Calculated properties

Ga vacancy plus 2 H near the interface of Al2O3 on GaN(0001), 0.8 Å from the Al2O3/Ga-face GaN(0001) interface (interface 1), on the GaN side; DFT-r2SCAN (remark: one site in one model; the defect moves or rebonds away from this site; includes a wider rearrangement of the stack; not checked against measurements); binding energy (positive if bound) relative to 2 separate atoms of interstitial H 5.1 Å into the GaN (Fermi level at the VBM of GaN): 2.20 eV